Simulation summary

* MgSeO4 (Cmcm): r2SCAN+rVV10 heat of formation -1.62 eV atom⁻¹; vs lab value: MgSeO4 (phase not stated): formation enthalpy -968.51 kJ/mol (298 K)
* HfSb (P6_3/mmc): DFT-r2SCAN calculated electronic band gap 0.00 eV
* AgCuInGaTe4 (I-4): HSE06+D3 magnetic moment per atom 0.00 μB/atom
* Y2Ir5P2 (R-3m): DFT-r2SCAN heat of formation -0.86 eV atom⁻¹